Calculated properties

fluorinated silica glass (SiOF) at 7 at.% F (simulated as Si₃₆F₈O₆₈), reaction Si-O + H2O → Si-OH + H-O of one molecule with one Si-O bond, at one 1.62 Å bond picked as typical, with the attacked Si bonded to 4 O, and the leaving O to 2 Si at an angle of 135° to the bond | transition-state theory on r2SCAN+rVV10 (remark: not checked against measurements; the glass is a bond-switching model; no tunnelling or back reaction) | log10 prefactor (s⁻¹, incl. ZPE term, 25 °C) 13.0 | log10 of the first-order rate constant in s⁻¹ at 400 °C for a molecule adjacent to the bond -0.9 | common logarithm of the rate per bond in s⁻¹ at sorption equilibrium with 1 bar of gas at 400 °C -4.1 | log10 prefactor (s⁻¹, incl. ZPE term, 400 °C) 12.0 | log10 of the first-order rate constant in s⁻¹ at 900 °C for a molecule adjacent to the bond 4.3 | common logarithm of the rate per bond in s⁻¹ at sorption equilibrium with 1 bar of gas at 900 °C 0.1
H at the symmetric Σ11 (113)[11̄0] tilt GB in face-centered cubic Cu, interstitial, 4.72 solute atoms per nm² | r2SCAN + Landauer transport (remark: this method missed its lab check on pure metals' clean boundaries) | excess specific resistance relative to the clean boundary 0.0998 fΩ m² | area-normalized resistance 0.165 fΩ m² | average reflection probability R 15.7 % | specific Landauer conductance (per unit area) 0.9558 ×10¹⁵ S/m²
Si-O acid hydrolysis in Si(OH)₃-OPO(OH)₂ (cluster model of PSG, etchant: H₃O⁺, solvent: water), 3 further explicit waters, etchant at 1 mol/L, associative path | ωB97M-V/SMD//B3LYP-D4 (remark: this method missed its lab check; probably too high, as the hydronium must stay beside the bond) | ΔG of the reactant complex vs. separated reactants (25 °C) 10.1 kJ/mol | ΔG(INT1, adduct) at 25 °C relative to separated reactants 38.7 kJ/mol | relative free energy at 25 °C of the adduct formed as the second intermediate, with the sum of the isolated reactants set to zero 59.1 kJ/mol | G(product complex) − G(separated reactants) at 25 °C 15.3 kJ/mol
amorphous SiO₂ with 4.1×10¹⁴ OH/cm², tetrakis(ethylmethylamido)hafnium adsorbed on a full inhibitor layer of bis(dimethylamino)dimethylsilane (bound by SiMe2(NMe2)2 + H* → SiC4H12N* + C2H7N; 2.1 per nm²), less one molecule per cell,, 1.45 nm² cell, gas at 10 Pa | transition-state theory on HSE06-D3(BJ)//r2SCAN+rVV10 (remark: not checked against measurements; one patch of a glass that a learned potential made; the reference layer relaxed to a lower form; the slab has a lower form; with estimated vibrations) | lg θ_eq for molecular adsorption at 250 °C, with no reactions considered -7.7
substrate-free alpha-Al₂O₃ film (R3̄c corundum) with (101̄0) orientation and 12 layers of cations, indexed on a 4.8 × 4.8 × 13.0 Å cell, with 3 H2O taken up on each face per 62 Å² cell | PBEsol on r2SCAN+rVV10 geometries (remark: the same calculation in r2SCAN+rVV10 missed its lab check) | surface formation energy (mean of both faces, relative to the crystal and free H2O at 0 K) 0.73 J m-2 | total-energy change on adsorption per H₂O added to the pristine slab (negative if stabilizing) -2.000 eV
antiferrodistortive SrTiO₃, Mg_Ti center, charge -2 | r2SCAN (remark: such values missed their lab check, which had only other elements) | Sr 3d ΔBE (initial state, defective minus perfect crystal, 3-atom average at 3.3 Å from the defect center) 0.06 eV | Sr 3d ΔBE (initial state, defective minus perfect crystal, 5-atom average at 3.4 Å from the defect center) 0.06 eV | initial-state ΔBE(Ti 2p) vs. defect-free crystal (single atom at r = 3.8 Å from defect center) -0.29 eV | Ti 2p ΔBE (initial state, defective minus perfect crystal, 2-atom average at 3.9 Å from the defect center) -0.30 eV
AlN(10-10), with one NH2 on each top Al and one H on each top N, after adsorbing 2.2 HF per nm², 0.93 nm² cell | RPBE//r2SCAN+rVV10 | shift of the vacuum level from the unmodified surface, relative to the potential deep in the slab 0.24 eV
RuSi (Pm-3m), Ru vacancy | RPBE + transition-state theory with r2SCAN vibrations (remark: the same calculation in r2SCAN missed its lab check on diffusion in compounds) | lg D of the migrating defect, D in cm² s⁻¹, 300 °C -30.1